Simulation summary

With GFN1-xTB (tight binding), we obtain for Pb3SnSe2Te2 (P4/mmm) (-1.5% uniaxial strain along [110]) an energy difference ΔE with respect to the unstrained lattice of 6.271 meV atom⁻¹ and a uniaxial stress σ (positive in tension) of -4.934 GPa.

With rev-vdW-DF2, we obtain for SnW2S8 (P-3m1, #164) an average volume per atom of 26.4 Å3/atom.